Sn$_{3}$GeSSe$_{7}$, free-standing 2D crystal, -1% in-plane biaxial strain by MACE-MPA-0 (machine-learned potential) -> E(ε) − E(0) 1.956 meV per atom, average in-plane stress (tensile positive) -0.778 N/m
monoclinic FeNiGeSi (P2$_{1}$, no. 4) by r2SCAN+rVV10 (remark: doubtful: it includes the strain energy of another functional's geometry) -> enthalpy of formation -0.2 eV atom⁻¹
orthorhombic VNbO$_{4}$ (Cmmm, no. 65) by DFT-PBE -> net spin moment 0.3 μB/atom
trigonal PbSiP$_{2}$ (P3m1, no. 156), ε$_{biax}$ = -1.5% in the (0001) plane by PBE+D3(BJ) -> near-Fermi-level density of states (DOS, window half-width ≈ 0.2 eV) 0.097 states/eV per atom, E(ε) − E(0) 4.964 meV per atom, mean in-plane stress σ$_{∥}$ (positive = tensile) -2.029 GPa
GaAlO3 (R3c), -0.8% biaxial strain in the (0001) plane by MACE-MPA-0 (machine-learned potential) -> cell volume per atom 9 Å^3/atom
aragonite-type PbCO$_{3}$, ε$_{biax}$ = +2% in the (001) plane by DFT-PBE -> E(ε) − E(0) 1.710 meV per atom, mean in-plane stress σ$_{∥}$ (positive = tensile) 1.108 GPa
tetragonal Ba$_{2}$SnTiO$_{6}$ (P4/mmm, no. 123), ε$_{biax}$ = -1% in the (110) plane by PET-OMat-S (machine-learned potential) -> E(ε) − E(0) 2.779 meV per atom, mean in-plane stress σ$_{∥}$ (positive = tensile) -3.262 GPa
hexagonal Mn$_{2}$AsP$_{2}$ (P6$_{3}$/mmc, no. 194), ε$_{biax}$ = +2.25% in the (11$\bar{2}$0) plane by rev-vdW-DF2 -> strain along the (11$\bar{2}$0) plane normal -1.487 %
YGaN2 (P3m1) by MACE-MPA-0 (machine-learned potential) -> cell volume per atom 15 Å^3/atom
marcasite-type RuSb2 (Pnnm) by DFT-PBEsol -> maximum first-shell Ru–neighbour separation r$_{max}$ 2.646 Å
monoclinic CoPd$_{3}$GeSi$_{3}$ (Pm, no. 6), ε$_{biax}$ = +2% in the (001) plane by DFT-PBEsol -> cell volume per atom 14 Å^3/atom
ZnN2O6 (Pa-3) by DFT-PBEsol (remark: doubtful) -> electron effective mass m* 7.00 m_0